compound  symmetry  system  theory  remark  principal component of A(⁶⁷Zn) with the smallest absolute value [MHz]  intermediate-magnitude principal value of the ⁶⁷Zn hyperfine tensor [MHz]  largest-magnitude principal value of the ⁶⁷Zn hyperfine tensor [MHz]
zincite (zinc oxide)  -  V_{O}–Ag_{Zn} complex, charge +2, spin 1/2, about Cs symmetry, nucleus: Zn with 4 O at 1.95 to 2.00 Å, 3.07 Å from the atom with the most spin, mean of 2 alike  HSE  the isotropic part lacks core polarization  -4.33  -6.64  -7.09
IGZO  P2/m, monoclinic  V_{O}–Zn_{Ga} complex, Ga and Zn ordered in rows, charge 0, spin 1/2, on the O site with 2 Ga and 2 Zn at a mean 1.99 Å, about Cs symmetry, nucleus: Zn with 4 O at 1.97 to 2.21 Å, with the most spin, mean of 2 alike  HSE  this charge is never the stable one; the isotropic part lacks core polarization  171  173  192
sapphire (alumina)  -  V_{O}–Zn_{Al} complex, charge +2, spin 1/2, about C1 symmetry, nucleus: Zn with 5 O at 1.90 to 2.01 Å, part of the defect, 2.0 Å from the atom with the most spin  HSE  the isotropic part lacks core polarization  -87.3  -90.9  -147